Computed values

PBE0-D3(BJ)/SMD//B3LYP-D4 gives the aqueous cleavage of the Zn-O bond of Zn(OH)(H2O)2-OZn(OH)(H2O)2 (a cluster model of an oxide of In, Ga, Zn or Sn, such as IGZO or ITO) by water (helped by NH3) (hydrolysis in 1 M etchant with 3 extra explicit solvent waters) (remark: this method missed its lab check; the change with temperature is unreliable; the metal has fewer neighbors than in many solids, so may react far more easily than its film; the metal may hold too few waters; ωB97M-V's barriers on metals are below measured ones; forms with a further bridge, which can be much lower, were left out) a base-10 logarithm of the per-bond Eyring rate in s⁻¹ at 80 °C and an etchant concentration of 1 mol L⁻¹ of 2.4.
r²SCAN-D4/SMD//B3LYP-D4 gives Si–N bond cleavage in the silicon oxynitride cluster model Si(OSiH₃)₃-NHSiH₃ by HF together with H₃O⁺ in aqueous solution (explicit solvation by 3 extra waters, 1 molar etchant in preassociated form, associative channel) (remark: this method missed its lab check; the change with temperature is unreliable; ωB97M-V's Si-N barriers are far below those from measured etch rates) a log10 of the Eyring rate constant per bond (s⁻¹) at 80 °C and 1 M preassociated etchant of 5.3.
PBE0-D3(BJ)/SMD//B3LYP-D4 gives the aqueous oxidation of the Ga-P bond of Ga(OH)2(H2O)-PH2 (a cluster model of GaP) by H2O2 (3 further explicit waters, etchant at 1 mol/L, multistep oxidation) (remark: this method missed its lab check; the change with temperature is unreliable; the metal has fewer neighbors than in many solids, so may react far more easily than its film; the metal may hold too few waters; ωB97M-V's barriers on metals are below measured ones) a base-10 logarithm of the per-bond Eyring rate in s⁻¹ at 80 °C and an etchant concentration of 1 mol L⁻¹ of -2.1.
ωB97M-V/C-PCM//B3LYP-D4 predicts that the aqueous oxidation of the Si-Si bond of Si(OSiH3)3-SiH3 (a cluster model of silicon under its native oxide) by HO2⁻ (3 more waters included explicitly, 1 mol dm⁻³ etchant, oxidation proceeds stepwise) (remark: this method missed its lab check; the change with temperature is unreliable; rough, as its top isn't a saddle) has a base-10 logarithm of the per-bond Eyring rate in s⁻¹ at 80 °C and an etchant concentration of 1 mol L⁻¹ of 5.7.
PBE0-D3(BJ)/SMD//B3LYP-D4 predicts that OH⁻-induced splitting of Si(SiH₃)₂(OH)-GeH₃ (SiGe model cluster) at its Si–Ge bond under aqueous conditions (3 additional explicit water molecules, 1 M etchant, direct pathway without adduct formation) (remark: this method missed its lab check; the change with temperature is unreliable; ωB97M-V's barriers for Ge and SiGe are far above those from measured etch rates) has a base-10 logarithm of the per-bond Eyring rate in s⁻¹ at 80 °C and an etchant concentration of 1 mol L⁻¹ of 3.2.
r²SCAN-D4/SMD//B3LYP-D4 gives HF₂⁻-induced splitting of Si(OSiH₃)F₂-OSiH₃ (SiO₂ model cluster) at its Si–O bond under aqueous conditions (associative pathway, 3 additional explicit waters, etchant concentration 1 mol/L) (remark: this method missed its lab check; the change with temperature is unreliable) a base-10 logarithm of the per-bond Eyring rate in s⁻¹ at 80 °C and an etchant concentration of 1 mol L⁻¹ of 7.9.
LC-ωPBE-D3(BJ)/SMD//B3LYP-D4 predicts that the aqueous cleavage of the Si-O bond of Si(CH2SiH3)(OH)2-OSiH3 (a cluster model of a low-k film or a silane's monolayer) by F⁻ (associative pathway, 3 additional explicit waters, etchant concentration 1 mol/L) (remark: this method missed its lab check; the change with temperature is unreliable) has a base-10 logarithm of the per-bond Eyring rate in s⁻¹ at 80 °C and an etchant concentration of 1 mol L⁻¹ of -0.2.
r²SCAN-D4/SMD//B3LYP-D4 predicts that the aqueous cleavage of the Si-As bond of SiH2(OH)-AsH2 (a cluster model of arsenic-doped silicon) by OH⁻ (3 further explicit waters, etchant at 1 mol/L, associative path) (remark: this method missed its lab check; the change with temperature is unreliable) has a base-10 logarithm of the per-bond Eyring rate in s⁻¹ at 80 °C and an etchant concentration of 1 mol L⁻¹ of 4.7.
ωB97M-V/C-PCM//B3LYP-D4 gives low-k OSG hydrolysis in water with H₃PO₄ assisting (cluster Si(CH₃)₂(OH)-OSi(OH)₃, Si-O bond broken) (associative pathway, 3 additional explicit waters, etchant concentration 1 mol/L) (remark: this method missed its lab check; the change with temperature is unreliable) a base-10 logarithm of the per-bond Eyring rate in s⁻¹ at 80 °C and an etchant concentration of 1 mol L⁻¹ of -4.1 and a base-10 logarithm of the per-bond Eyring rate in s⁻¹ at 160 °C and an etchant concentration of 1 mol L⁻¹ of -3.0.
LC-ωPBE-D3(BJ)/SMD//B3LYP-D4 gives the aqueous cleavage of the Si-O bond of SiF3-OB(OH)3⁻ (a cluster model of borosilicate glass) by water (helped by H3PO4) (associative pathway, 3 additional explicit waters, etchant concentration 1 mol/L) (remark: this method missed its lab check; the change with temperature is unreliable) a base-10 logarithm of the per-bond Eyring rate in s⁻¹ at 80 °C and an etchant concentration of 1 mol L⁻¹ of 7.3 and a base-10 logarithm of the per-bond Eyring rate in s⁻¹ at 160 °C and an etchant concentration of 1 mol L⁻¹ of 6.2.
ωB97M-V/C-PCM//B3LYP-D4 gives Si-Si bond cleavage in SiH(SiH₃)(OH)-SiH₃ (a cluster model of silicon) by HF in aqueous solution (associative pathway, 3 additional explicit waters, etchant concentration 1 mol/L) (remark: this method missed its lab check; the change with temperature is unreliable) a base-10 logarithm of the per-bond Eyring rate in s⁻¹ at 80 °C and an etchant concentration of 1 mol L⁻¹ of -2.7.
ωB97M-V/C-PCM//B3LYP-D4 predicts that Si-O bond breaking (Sn silicate cluster: Si(OH)₃-OSn(OH)₃, etchant: H₃PO₄, solvent: water) (associative pathway, 3 additional explicit waters, etchant concentration 1 mol/L) (remark: this method missed its lab check; the change with temperature is unreliable; the metal has fewer neighbors than in many solids, so may react far more easily than its film; the metal may hold too few waters; forms with a further bridge, which can be much lower, were left out) has a base-10 logarithm of the per-bond Eyring rate in s⁻¹ at 80 °C and an etchant concentration of 1 mol L⁻¹ of 5.1 and a base-10 logarithm of the per-bond Eyring rate in s⁻¹ at 160 °C and an etchant concentration of 1 mol L⁻¹ of 6.5.
DLPNO-CCSD(T)/CBS//B3LYP-D4 plus ωB97M-V/SMD solvation gives the aqueous Si(OH)₂F-H + HF reaction (Si-H cleavage) (associative pathway, 3 additional explicit waters, etchant concentration 1 mol/L) (remark: this method missed its lab check; the change with temperature is unreliable) a base-10 logarithm of the per-bond Eyring rate in s⁻¹ at 80 °C and an etchant concentration of 1 mol L⁻¹ of 0.2.
LC-ωPBE-D3(BJ)/SMD//B3LYP-D4 gives HF₂⁻-mediated Zr–O bond cleavage in the Zr(OH)₃-OSi(OH)₃ cluster model of zirconium silicate in aqueous solution (with 3 extra explicit water molecules and 1 M etchant, route where the new group first attaches to the metal) (remark: this method missed its lab check; the change with temperature is unreliable; the metal has fewer neighbors than in many solids, so may react far more easily than its film; the metal may hold too few waters; ωB97M-V's barriers on metals are below measured ones; forms with a further bridge, which can be much lower, were left out) a base-10 logarithm of the per-bond Eyring rate in s⁻¹ at 80 °C and an etchant concentration of 1 mol L⁻¹ of 5.0.
r²SCAN-D4/SMD//B3LYP-D4 predicts that the cleavage of the Si–O bond by aqueous F⁻ in the Si(OH)F₂-OSiH₃ cluster model of SiO₂ (1 further explicit water, etchant at 1 mol/L, associative path) (remark: this method missed its lab check; the change with temperature is unreliable; with so few waters the separated reactants lie too high, so the etchant seems too reactive) has a base-10 logarithm of the per-bond Eyring rate in s⁻¹ at 80 °C and an etchant concentration of 1 mol L⁻¹ of 2.2.
r²SCAN-D4/SMD//B3LYP-D4 predicts that the aqueous cleavage of the W-O bond of WO2(OH)-OWO2OH (a cluster model of WO3) by HF2⁻ (3 further explicit waters, etchant at 1 mol/L, a path on which the metal first binds the new group) (remark: this method missed its lab check; the change with temperature is unreliable; rough, as its top isn't a saddle; the metal has fewer neighbors than in many solids, so may react far more easily than its film; the metal may hold too few waters; ωB97M-V's barriers on metals are below measured ones; forms with a further bridge, which can be much lower, were left out) has a base-10 logarithm of the per-bond Eyring rate in s⁻¹ at 80 °C and an etchant concentration of 1 mol L⁻¹ of 7.7.
DLPNO-CCSD(T)/CBS//B3LYP-D4 plus ωB97M-V/SMD solvation gives Si-N bond breaking by HF(aq) in SiBN modeled as a Si(NH₂)₃-NHBH₂ cluster (associative pathway, 3 additional explicit waters, etchant concentration 1 mol/L) (remark: this method missed its lab check; the change with temperature is unreliable; probably overstates the barrier, as another protonated group would leave first; ωB97M-V's Si-N barriers are far below those from measured etch rates) a base-10 logarithm of the per-bond Eyring rate in s⁻¹ at 80 °C and an etchant concentration of 1 mol L⁻¹ of -1.8.
PBE0-D3(BJ)/SMD//B3LYP-D4 predicts that the aqueous cleavage of the Si-Si bond of Si(SiH3)(OH)F-SiH3 (a cluster model of silicon) by F⁻ (3 further explicit waters, etchant at 1 mol/L, associative path) (remark: this method missed its lab check; the change with temperature is unreliable) has a base-10 logarithm of the per-bond Eyring rate in s⁻¹ at 80 °C and an etchant concentration of 1 mol L⁻¹ of 4.1.
DLPNO-CCSD(T)/CBS//B3LYP-D4 plus ωB97M-V/SMD solvation gives the aqueous cleavage of the Si-O bond of SiF3-OSiH3 (a cluster model of SiO2) by H3PO4 (3 further explicit waters, etchant at 1 mol/L, associative path) (remark: this method missed its lab check; the change with temperature is unreliable) a base-10 logarithm of the per-bond Eyring rate in s⁻¹ at 80 °C and an etchant concentration of 1 mol L⁻¹ of 1.2 and a base-10 logarithm of the per-bond Eyring rate in s⁻¹ at 160 °C and an etchant concentration of 1 mol L⁻¹ of 1.3.
LC-ωPBE-D3(BJ)/SMD//B3LYP-D4 gives the aqueous cleavage of the Si-H bond of Si(OH)F2-H by OH⁻ (3 further explicit waters, etchant at 1 mol/L, associative path) (remark: this method missed its lab check; the change with temperature is unreliable) a base-10 logarithm of the per-bond Eyring rate in s⁻¹ at 80 °C and an etchant concentration of 1 mol L⁻¹ of 1.8.
PBE0-D3(BJ)/SMD//B3LYP-D4 gives Ge-O bond breaking by HF(aq) in GeO₂ modeled as a Ge(OH)₃-OGe(OH)₃ cluster (associative pathway, 3 additional explicit waters, etchant concentration 1 mol/L) (remark: this method missed its lab check; the change with temperature is unreliable) a base-10 logarithm of the per-bond Eyring rate in s⁻¹ at 80 °C and an etchant concentration of 1 mol L⁻¹ of 6.5.
LC-ωPBE-D3(BJ)/SMD//B3LYP-D4 predicts that the aqueous cleavage of the Si-O bond of Si(OH)2-O in the ring Si(OH)2O(Si(OH)2O) (a cluster model of strained SiO2) by acid hydrolysis with H3O⁺ (3 further explicit waters, etchant at 1 mol/L, associative path) (remark: this method missed its lab check; the change with temperature is unreliable; the vibrations don't confirm a saddle; probably too high, as the hydronium must stay beside the bond) has a base-10 logarithm of the per-bond Eyring rate in s⁻¹ at 80 °C and an etchant concentration of 1 mol L⁻¹ of 4.7 and a base-10 logarithm of the per-bond Eyring rate in s⁻¹ at 160 °C and an etchant concentration of 1 mol L⁻¹ of 4.4.
PBE0-D3(BJ)/SMD//B3LYP-D4 gives Si-Ge bond oxidation by H₂O₂ + HF in water (SiGe, cluster model SiH₂(GeH₃)-GeH₃) (3 additional explicit water molecules, 1 M preassociated etchant, single-step oxidation) (remark: this method missed its lab check; the change with temperature is unreliable; ωB97M-V's barriers for Ge and SiGe are far above those from measured etch rates) a log10 of the Eyring rate constant per bond (s⁻¹) at 80 °C and 1 M preassociated etchant of -5.3.
r²SCAN-D4/SMD//B3LYP-D4 predicts that low-k OSG hydrolysis in water with H₂SO₄ assisting (cluster Si(CH₃)(OH)₂-OSiH₃, Si-O bond broken) (explicit solvation by 3 extra waters, 1 molar etchant in preassociated form, associative channel) (remark: this method missed its lab check; the change with temperature is unreliable) has a log10 of the Eyring rate constant per bond (s⁻¹) at 80 °C and 1 M preassociated etchant of 0.3 and a log10 of the Eyring rate constant per bond (s⁻¹) at 160 °C and 1 M preassociated etchant of 0.9.
PBE0-D3(BJ)/SMD//B3LYP-D4 predicts that In-N bond breaking by HCl(aq) in InN modeled as an In(OH)₂(H₂O)-NH₂ cluster (pathway with the new ligand coordinating to the metal first, 3 additional explicit waters, preformed etchant complex at 1 mol/L) (remark: this method missed its lab check; the change with temperature is unreliable; the metal has fewer neighbors than in many solids, so may react far more easily than its film; the metal may hold too few waters; ωB97M-V's barriers on metals are below measured ones) has a log10 of the Eyring rate constant per bond (s⁻¹) at 80 °C and 1 M preassociated etchant of 6.3.
LC-ωPBE-D3(BJ)/SMD//B3LYP-D4 gives the aqueous cleavage of the Si-O bond of Si(CH3)2-O in the ring Si(CH3)2O(SiH2O)2 (a cluster model of a low-k organosilicate) by acid hydrolysis with H3O⁺ (3 additional explicit water molecules, 1 M etchant, direct pathway without adduct formation) (remark: this method missed its lab check; the change with temperature is unreliable; probably too high, as the hydronium must stay beside the bond) a base-10 logarithm of the per-bond Eyring rate in s⁻¹ at 80 °C and an etchant concentration of 1 mol L⁻¹ of -4.0 and a base-10 logarithm of the per-bond Eyring rate in s⁻¹ at 160 °C and an etchant concentration of 1 mol L⁻¹ of -2.7.
LC-ωPBE-D3(BJ)/SMD//B3LYP-D4 gives the attack of H₃PO₄(aq) that breaks the Si–N bond of Si(NHSiH₃)(NH₂)₂-NHSiH₃ (a cluster representing silicon nitride) (associative pathway, 3 additional explicit waters, etchant concentration 1 mol/L) (remark: this method missed its lab check; the change with temperature is unreliable; probably overstates the barrier, as another protonated group would leave first; ωB97M-V's Si-N barriers are far below those from measured etch rates) a base-10 logarithm of the per-bond Eyring rate in s⁻¹ at 80 °C and an etchant concentration of 1 mol L⁻¹ of 5.4 and a base-10 logarithm of the per-bond Eyring rate in s⁻¹ at 160 °C and an etchant concentration of 1 mol L⁻¹ of 6.5.
PBE0-D3(BJ)/SMD//B3LYP-D4 gives the aqueous cleavage of the Ge-O bond of GeH2(SiH3)-OH (a cluster model of SiGe) by F⁻ (3 further explicit waters, etchant at 1 mol/L, associative path) (remark: this method missed its lab check; the change with temperature is unreliable; rough, as its top isn't a saddle) a base-10 logarithm of the per-bond Eyring rate in s⁻¹ at 80 °C and an etchant concentration of 1 mol L⁻¹ of -0.8.
LC-ωPBE-D3(BJ)/SMD//B3LYP-D4 predicts that OH⁻-induced splitting of SiF₃-OSi(OH)₂F (SiO₂ model cluster) at its Si–O bond under aqueous conditions (associative pathway, 3 additional explicit waters, etchant concentration 1 mol/L) (remark: this method missed its lab check; the change with temperature is unreliable) has a base-10 logarithm of the per-bond Eyring rate in s⁻¹ at 80 °C and an etchant concentration of 1 mol L⁻¹ of 2.8.
DLPNO-CCSD(T)/CBS//B3LYP-D4 plus ωB97M-V/SMD solvation predicts that the aqueous cleavage of the Si-C bond of Si(OH)3-CH2OH (a cluster model of a low-k film, as made or after a plasma) by HF (associative pathway, 3 additional explicit waters, etchant concentration 1 mol/L) (remark: this method missed its lab check; the change with temperature is unreliable) has a base-10 logarithm of the per-bond Eyring rate in s⁻¹ at 80 °C and an etchant concentration of 1 mol L⁻¹ of -12.9.
PBE0-D3(BJ)/SMD//B3LYP-D4 predicts that the aqueous cleavage of the Si-N bond of Si(NHSiH3)(OSiH3)(OH)-NHSiH3 (a cluster model of silicon oxynitride) by H3PO4 (3 further explicit waters, etchant at 1 mol/L, associative path) (remark: this method missed its lab check; the change with temperature is unreliable; ωB97M-V's Si-N barriers are far below those from measured etch rates) has a base-10 logarithm of the per-bond Eyring rate in s⁻¹ at 80 °C and an etchant concentration of 1 mol L⁻¹ of 4.2 and a base-10 logarithm of the per-bond Eyring rate in s⁻¹ at 160 °C and an etchant concentration of 1 mol L⁻¹ of 3.6.
ωB97M-V/C-PCM//B3LYP-D4 gives the aqueous cleavage of the Ge-Ge bond of Ge(GeH3)(OH)2-GeH3 (a cluster model of germanium) by water (helped by NH3) (3 further explicit waters, etchant at 1 mol/L, associative path) (remark: this method missed its lab check; the change with temperature is unreliable; ωB97M-V's barriers for Ge and SiGe are far above those from measured etch rates) a base-10 logarithm of the per-bond Eyring rate in s⁻¹ at 80 °C and an etchant concentration of 1 mol L⁻¹ of -3.4.